First-principles data

## Ge₂LaMnPd in I4̄m2, tetragonal
DFT-PBEsol results
average DOS within approximately ±0.4 eV of the Fermi level: 0.582 states/eV per atom
spin polarization P close to the Fermi level: -3.35 %
max. atomic spin moment m_s: 3.357 Bohr magnetons